Computed values

Calculations on orthorhombic indium(II) sulfide with a fit to the RPA's screening (on r²SCAN's bands) yield an inverse range of the screening of 1.24 Å⁻¹.

With r²SCANh, we obtain for Li2Mn3Si3O10 [C2/c] a calculated band gap of 3.88 eV.

With HSE, we obtain for Ba4GaTaO8 [Cmmm] a calculated least direct gap of 4.84 eV.

With DD-r²SCANH with spin-orbit coupling, we obtain for CdAl4Sb4S [R3m] a calculated band gap of 1.29 eV.

With r²SCAN, we obtain for a neutral missing carbon atom in VCrGeC [P-3m1] (C-rich conditions) a defect formation energy of 1.66 eV.

With r²SCAN, we obtain for CrFe3 [Pm-3m] a bulk modulus of 153 GPa.

Calculations on Pd2Ag4Zn [I4/mmm] with r²SCAN yield a calculated band gap of 0.00 eV.

With r²SCAN, we obtain for Nb5Mo [P4/mmm] a density of 8.84 g/cm³, an energy above competing phases of 6 meV/atom, a cohesive energy of 6.34 eV/atom and a states at Fermi level of 1.11 per eV per atom.